| Formula | Space group | Theory | Result |
|---|---|---|---|
| Ag3PuCl8 | C2/m | r2SCAN+rVV10 | NN Ag–Cl separation 2.52 Å; NN Pu–Cl separation 2.61 Å |
| C4O4Pb | I4_1/amd, No. 141 | r2SCAN meta-GGA | C–C nearest-neighbor distance 1.21 Å; NN C–O separation 1.26 Å; NN Pb–O separation 2.58 Å |
| GaSe8Ti4 | R-3m, No. 166 | r2SCAN meta-GGA | NN Ti–Se separation 2.56 Å; NN Ga–Se separation 2.77 Å |
| Cs3Ho3S8U | R-3m, No. 166 | r2SCAN+rVV10 | NN U–S separation 2.72 Å; NN Ho–S separation 2.73 Å; NN Cs–S separation 3.48 Å |
| As2OSr3 | Pbam, No. 55 | r2SCAN+rVV10 | NN Sr–O separation 2.41 Å; As–As nearest-neighbor distance 2.48 Å |
| BrCl2Yb | C2/m, No. 12 | r2SCAN+rVV10 | NN Yb–Cl separation 2.60 Å; NN Yb–Br separation 2.76 Å |
| Sr2Rh3AuBi4 | P-4m2 | r2SCAN+rVV10 | NN Rh–Bi separation 2.64 Å; NN Au–Bi separation 2.79 Å; NN Sr–Rh separation 3.54 Å |
| Bi5In4 | C2/m, No. 12 | r2SCAN+rVV10 | In–In nearest-neighbor distance 3.03 Å; NN In–Bi separation 3.09 Å |
| Cu3F12KLi4 | Im-3, No. 204 | r2SCAN meta-GGA | NN Cu–F separation 1.85 Å; NN Li–F separation 2.02 Å; NN K–F separation 2.73 Å |
| La3EuHf4O14 | R-3m | r2SCAN meta-GGA | NN Hf–O separation 2.08 Å; NN Eu–O separation 2.25 Å; NN La–O separation 2.35 Å |
| IrSc5Zn4 | P4/mmm, No. 123 | r2SCAN meta-GGA | NN Sc–Ir separation 2.80 Å; NN Sc–Zn separation 2.86 Å |
| Ag5O10P2 | P-1, No. 2 | r2SCAN meta-GGA | NN P–O separation 1.52 Å; NN Ag–O separation 2.03 Å |
| Cu6Ge5 | C2/c, No. 15 | r2SCAN meta-GGA | NN Cu–Ge separation 2.44 Å; Cu–Cu nearest-neighbor distance 2.45 Å |
| Se5TeTl4 | I4/m, No. 87 | r2SCAN+rVV10 | NN Te–Se separation 2.85 Å; NN Tl–Se separation 2.98 Å |
| ScZrFe2 | P4/mmm | r2SCAN meta-GGA | NN Zr–Fe separation 2.75 Å; NN Sc–Fe separation 2.88 Å |
| Al7Fe5Zr | Imm2, No. 44 | r2SCAN meta-GGA | Fe–Fe nearest-neighbor distance 2.47 Å; NN Fe–Al separation 2.48 Å; NN Zr–Al separation 2.86 Å |